Formula  System  Theory  Remark  Lowest principal static k-value  Second-largest eigenvalue of the total (electronic + ionic) dielectric tensor  Largest eigenvalue of the static dielectric tensor
rutile cell of 16 TiO₂ formula units in which 1 Dy and 1 Ta occupy Ti sites  stress-free monoclinic cell (Cm), most stable ordering examined, axes of the rutile prototype with a ≤ b, constant-strain values for one domain at 0 K  GGA-PBEsol  the same calculation in r2SCAN+rVV10 missed its lab check; the rutile cell can't hold a distortion that may lower it; functionals disagree on how polar it is; undoped rutile TiO2 comes out much too soft  184  242  353